First-principles data

DFT (PBEsol) run on C16 Zr2Ni [I4/mcm, #140], r2SCAN structure finished: specific Sharvin conductance, (001) plane = 0.506 ×10¹⁵ S/m², specific Sharvin conductance, (100) plane = 0.571 ×10¹⁵ S/m², specific Sharvin conductance, (110) plane = 0.559 ×10¹⁵ S/m², specific Sharvin conductance, (101) plane = 0.539 ×10¹⁵ S/m², specific Sharvin conductance, (111) plane = 0.553 ×10¹⁵ S/m²
r2SCAN meta-GGA run on cubic YCu4In [F-43m, #216], r2SCAN structure (remark: its Fermi surface is small, so slight doping could change this greatly) finished: specific Sharvin conductance, (001) plane = 0.0284 ×10¹⁵ S/m², specific Sharvin conductance, (110) plane = 0.0296 ×10¹⁵ S/m², specific Sharvin conductance, (111) plane = 0.0298 ×10¹⁵ S/m²
r2SCAN meta-GGA run on hexagonal BaCuSb [P63/mmc, #194], r2SCAN structure (remark: without dispersion, so weakly bound layers or chains may lie too far apart; its Fermi surface is small, so slight doping could change this greatly; it has a gap, or nearly one, in some functional, so may be no metal) finished: specific Sharvin conductance, (0001) plane = 0.0131 ×10¹⁵ S/m², specific Sharvin conductance, (10-10) plane = 0.0223 ×10¹⁵ S/m², specific Sharvin conductance, (11-20) plane = 0.0223 ×10¹⁵ S/m², specific Sharvin conductance, (10-11) plane = 0.0213 ×10¹⁵ S/m²
r²SCAN + spin-orbit coupling run on cubic La4MgIr [F-43m, #216], r2SCAN structure finished: specific Sharvin conductance, (001) plane = 0.156 ×10¹⁵ S/m², specific Sharvin conductance, (110) plane = 0.153 ×10¹⁵ S/m², specific Sharvin conductance, (111) plane = 0.155 ×10¹⁵ S/m²
r²SCAN + spin-orbit coupling run on cubic LuIr2 [Fd-3m, #227], r2SCAN structure finished: specific Sharvin conductance, (001) plane = 0.304 ×10¹⁵ S/m², specific Sharvin conductance, (110) plane = 0.296 ×10¹⁵ S/m², specific Sharvin conductance, (111) plane = 0.297 ×10¹⁵ S/m²
r2SCAN meta-GGA run on orthorhombic LuRuB4 [Pbam, #55], r2SCAN structure, axes c < a < b finished: specific Sharvin conductance, (001) plane = 0.225 ×10¹⁵ S/m², specific Sharvin conductance, (100) plane = 0.269 ×10¹⁵ S/m², specific Sharvin conductance, (010) plane = 0.254 ×10¹⁵ S/m², specific Sharvin conductance, (110) plane = 0.270 ×10¹⁵ S/m², specific Sharvin conductance, (101) plane = 0.247 ×10¹⁵ S/m², specific Sharvin conductance, (011) plane = 0.233 ×10¹⁵ S/m²
DFT (PBEsol) run on orthorhombic Sc4BCl6 [Pbam, #55], r2SCAN structure, axes c < a < b finished: specific Sharvin conductance, (111) plane = 0.239 ×10¹⁵ S/m²
DFT (PBEsol) run on orthorhombic TiSnSb [Fddd, #70], r2SCAN structure, axes a < b < c finished: specific Sharvin conductance, (111) plane = 0.379 ×10¹⁵ S/m²